Crystal, Symmetry, System, Functional, Result
Sn2CdO3, #129, on the lattice of MgSn2O3, rev-vdW-DF2, average nearest-neighbor distance ⟨dNN⟩ 2.213 Å; avg. NN distance at the Cd site (4 neighbors) 2.167 Å
Al4NiCo2Mn, #65, -, PBEsol, unit-cell edge length a 5.663 Å; b lattice parameter 11.44 Å; cell length c 5.775 Å; mass density 6.029 g/cm³; average nearest-neighbor distance ⟨dNN⟩ 2.467 Å